Computed values

* bare Mo(110) slab, surface Mo atom (bonded to 10 Mo, and to F of the adsorbate; level with the adsorbate-free surface's top heavy atom; one of 3 alike) beside adsorbed atomic F, coverage 0.89 × 10¹⁴ cm⁻²: r2SCAN on r2SCAN+rVV10 geometries Bader charge of Mo (ground state) 0.13 e, Bader charge of Mo (with the core hole, counting its charge) -0.27 e